At the TASK level, a near-interface V_As in a pseudomorphic Al0.25Ga0.75As/GaAs(001) heterostructure (GaAs side of interface 1, depth 9.2 Å, 4 Ga first neighbours) (remark: one site in one model; the same calculation in HSE06 missed its lab check) shows an E(+1/-1) − EV, with EV of GaAs of 0.63 eV.
At the HSE06-D3(BJ)//r²SCAN+rVV10 level, the etch step Br2(g) → Br (on a further Ge and a further Ge) + Br (on a further H), with the surface's Ge-Ge and Ge-H parted, which frees HBr (the first reaction of Br2 near the Ge-Ge back bond of (*Ge)GeBr3; once the site has reacted with 2 HBr) on Ge(111), with one H on each top Ge atom (1.25 nm² cell) (remark: r2SCAN+rVV10 missed its lab check on barriers; a lower path may exist; another bond may react more easily; the saddle may be that of another motion) shows a ΔE‡ relative to the adsorbed state of 1.11 eV, an energy of the TS referenced to the separated reactants of 0.61 eV, an activation energy of the reverse reaction of 0.55 eV and an effective activation energy Ea,eff (largest uphill climb from any state to a later one) of 1.11 eV.
According to ωB97M-V/SMD//B3LYP-D4, the first intermediate of Ta–O bond scission in TaO(OH)2-OTaO(OH)2 (Ta2O5 cluster model) by aqueous HF2⁻ (no further explicit waters, etchant at 1 mol/L, a path on which the metal first binds the new group; at this point: with the bond whole and a new group other than water on the metal) has a Ta-O Wiberg bond order (bond to the leaving group) of 0.76, an IAO-derived charge of the tantalum center of 2.00 e, an IAO partial charge of the leaving oxygen atom of -0.83 e and a WBI(Ta–F, new bond) of 0.65.
At the HSE06 ΔSCF level, a Hf atom (bonded to 6 O at 1.96 to 2.81 Å and 1 H at 1.99 Å; bonded to the added H; 1.2 Å into the orthorhombic Hf0.5Zr0.5O2 from the interface) at an O vacancy with added 2 H (charge +2; 0.7 Å into the amorphous SiO2 from the interface) in a stack of orthorhombic-phase (100) Hf0.5Zr0.5O2 on top of a-SiO2 (remark: atoms' shifts narrowly missed their lab check; one small model of the interface; the alloy is an ordered stand-in; includes a wider rearrangement of the stack; the frozen core made Hf's shifts 21% too large in test molecules) shows a ΔEB(Hf 4f) relative to the mean defect-free o-Hf0.5Zr0.5O2 line of 0.17 eV.